crystal  space group  system  functional  substitution energy [eV]
L12 Rh3Ta  Pm-3m  Li substitutional on Rh, substituted fraction x = 1/24  GGA-PBEsol  1.33